Computed values

LC-ωPBE-D3(BJ)/SMD//B3LYP-D4 gives the conversion of SiF₃(N(CH₃)(SiH₃)) and HF into SiH₃(NHCH₃) and SiF₄ in water (undissociated solutes at 1 mol L⁻¹ in pure water, no explicit solvent molecules) (remark: checked against only a few measurements; the continuum hydrates HF too weakly) a ΔG of reaction (25 °C) of -40.8 kJ mol⁻¹.
DLPNO-CCSD(T)/CBS//B3LYP-D4 plus ωB97M-V/SMD solvation predicts that the conversion of S(O)₂(OH)(OOH) and SiH(OH)₃ to H₂SO₄ and Si(OH)₄ in an aqueous medium (undissociated solutes at 1 mol L⁻¹ in pure water, no explicit solvent molecules) (remark: checked against only a few measurements) has a ΔG of reaction (25 °C) of -477.8 kJ mol⁻¹.